When As migration by the interstitial mechanism in wurtzite AlN in P63mc (path: the lowest for long-range travel, charge -1) is calculated with r²SCAN (remark: a rival form or path lies close; not checked against measurements), the diffusion barrier at -1.5% volume change under isotropic (hydrostatic) strain is 1.680 eV, the diffusion barrier at +1.5% volume change under isotropic (hydrostatic) strain is 1.643 eV, the activation energy for migration under -2% biaxial strain in the (001) plane is 1.823 eV, the activation energy for migration under +2% biaxial strain in the (001) plane is 1.519 eV, the lowest migration barrier over all orientations with uniaxial stress along [100] giving -1% strain is 1.602 eV and the lowest migration barrier over all orientations with uniaxial stress along [100] giving +1% strain is 1.622 eV.

We ran r²SCAN on P migration by the interstitial mechanism in 4H-SiC in P63mc (path: the lowest for long-range travel within one plane, charge +3) (remark: a rival form or path lies close; not checked against measurements) and found that its diffusion barrier at -1.5% volume change under isotropic (hydrostatic) strain is 1.249 eV, its diffusion barrier at +1.5% volume change under isotropic (hydrostatic) strain is 1.724 eV, its activation energy for migration under -2% biaxial strain in the (001) plane is 0.936 eV, its activation energy for migration under +2% biaxial strain in the (001) plane is 2.050 eV, its lowest migration barrier over all orientations with uniaxial stress along [100] giving -1% strain is 1.393 eV and its lowest migration barrier over all orientations with uniaxial stress along [100] giving +1% strain is 1.625 eV.